HSE gives a (11-20) slab of CsScMnBr6 (space group #149) (film thickness 13.6 Å) a calculated band gap of 4.04 eV.